Computed values

Formula; System; Functional; Remark; ΔE_B(O 1s, initial state) with respect to the pristine-film O average [eV]; Initial-state O 1s core-level binding energy shift relative to the same atom in the defect-free structure [eV]
low-density non-crystalline InGaZnO4 (mass density 5.53 g/cm³); "O atom (neighbours Ga at 2.00 Å (which has 5 O), In at 2.11 Å (4 O), Zn at 2.14 Å (4 O), In at 2.26 Å (5 O); 2.76 Å from the defect) at an O vacancy (charge +2; the missing O was bonded to 2 In, 1 Ga and 1 Zn; nearest metals Ga at 2.0 Å, Zn at 2.0 Å, In at 2.2 Å, In at 2.7 Å and In at 2.8 Å)"; r²SCAN; "not checked against measurements; a learned potential made the glass; without the cell's charged background, about 0.2 eV higher per unit of positive charge; with the core hole its sign may differ"; 0.78; 1.06